Formula, Symmetry, Method, Result
praseodymium stannate pyrochlore, -, HSE06, density 6.95 g/cm³; energy above competing phases -117 meV/atom
Sr8Cr7TeO32, "P1, #1", r2SCAN, shear modulus 28 GPa; Young's modulus 73 GPa
ordered Cs5AsS4I0.5Cl1.5, "Cm, #8", HSEsol, calculated band gap 3.4 eV
Na3AlAs2, "Ibam, #72", DD-r²SCANH with spin-orbit coupling, excess of the least direct gap over the band gap by DD-r2SCANH 0.08 eV